Within r2SCAN, a Si-for-La substitution (Si_La) in A-type La2O3 (charge state +1) (remark: such values missed their lab check, which had only other elements) is found to have a La 3d binding-energy shift from the defect-free crystal in the initial-state approximation (average of 3 atoms 3.3 Å from the defect center) of 0.16 eV and a La 3d binding-energy shift from the defect-free crystal in the initial-state approximation (average of 5 atoms 4.0 Å from the defect center) of 0.24 eV.